crystal; space group; method; screening parameter μ [Å⁻¹]
Sr₂(C₂O₄)(O₂); Cmmm; a fit to the RPA's screening (on r2SCAN's bands); 1.39